First-principles data

With DFT-PBEsol, we obtain for He migration by the interstitial mechanism in cubic Y2O3 [Ia-3] (path: the lowest for long-range travel, charge 0) (remark: not checked against measurements) a migration barrier of 0.80 eV, a migration volume (positive if pressure raises the barrier) of 2.1 Å³, a slope of the migration barrier with tensile biaxial strain in the (001) plane (minimum over orientations) of -28 meV/%, a slope of the migration barrier with tensile biaxial strain in the (001) plane (maximum over orientations) of -3 meV/%, a slope of the migration barrier with tensile strain under uniaxial stress along [110] (minimum over orientations) of -30 meV/% and a slope of the migration barrier with tensile strain under uniaxial stress along [110] (maximum over orientations) of 8 meV/%. With LAK on r²SCAN geometries, we obtain for 3C-SiC (F-43m) with O on 6.25% of the Si sites (3.0×10²¹ cm⁻³) (periodic array of neutral dopants, at the undoped r2SCAN lattice, site symmetry mm2, no spin-orbit coupling) (remark: not checked against measurements) a shift on doping of the fourth-lowest level into which the valence band edge splits (majority spin) of 0.485 eV and a spectral weight of the fourth-lowest level into which the valence band edge splits (majority spin) of 11 %. Calculations on the saddle point for the gas-phase WH(O)F$_{3}$ + AlH$_{3}$ → WH$_{2}$(O)F$_{2}$ + AlH$_{2}$F ligand-exchange reaction (singlet path) with ωB97X-V yield a Al-F distance (forming bond) of 3.39 Å and a Al-F Mayer bond order (forming bond) of 0.00. Calculations on the reaction Hf-O + NH3 → Hf-NH2 + H-O of one molecule with one Hf-O bond in Hf$_{2}$Si$_{2}$O$_{5}$N$_{2}$ in the amorphous state (at one 1.96 Å bond picked for a low product, with the attacked Hf bonded to 6 O, and the leaving O to 2 Hf at an angle of 147° to the bond) with transition-state theory on r²SCAN+rVV10 (remark: not checked against measurements; a learned potential made the glass; other bonds change too; the search is unsure in glasses with a metal; the attacked bond doesn't fully break; no tunnelling or back reaction) yield a log10 of the rate per bond in s⁻¹ (in equilibrium with the gas at 1 bar, 400 °C) of 3.5 and a log10 of the rate per bond in s⁻¹ (in equilibrium with the gas at 1 bar, 900 °C) of 5.3. Calculations on the pre-reaction complex of the gas-phase protolysis Hf(CH$_{3}$O)$_{2}$(OH)$_{2}$ + H$_{2}$O → Hf(CH$_{3}$O)(OH)$_{3}$ + CH$_{3}$OH (singlet) with r²SCAN-D4//ωB97X-D3(BJ) (remark: not checked against measurements) yield an enthalpy at 298 K relative to the separated reactants of -54.8 kJ/mol. Calculations on the transition state for N diffusion into Mo(111) (the most weakly bound atom of an adsorbed layer of 5.8 N atoms/nm² (3 per cell), with the others left on the surface, between its most stable site on the surface and that up to 2.15 Å deep) with rev-vdW-DF2 yield a height of N above the clean surface's top atoms of -1.85 Å, a distance from N to the nearest Mo of 1.93 Å, a distance from N to the nearest other N of the layer of 3.15 Å and a Bader charge of N of -1.32 e. With DFT-r2SCAN, we obtain for rock salt AlN with Be on 12.5% of the cation sites and Hf on 12.5% of the cation sites (stress-free, one quasi-random Al36Be6Hf6N48 cell) (remark: not checked against measurements) a lattice constant a of 4.129 Å. Calculations on the exchange reaction WOF$_{4}$(g) + GeH$_{4}$(g) → WH(O)F$_{3}$(g) + GeH$_{3}$F(g) with transition-state theory with Eckart tunneling on ωB97M-V//ωB97X-D3(BJ) (remark: not checked against measurements) yield a log10 of the rate constant in cm³ molecule⁻¹ s⁻¹ (100 °C, high-pressure limit) of -28.2, a log10 of the rate constant in cm³ molecule⁻¹ s⁻¹ (200 °C, high-pressure limit) of -25.0, a log10 of the rate constant in cm³ molecule⁻¹ s⁻¹ (300 °C, high-pressure limit) of -22.9 and a log10 of the rate constant in cm³ molecule⁻¹ s⁻¹ (400 °C, high-pressure limit) of -21.4.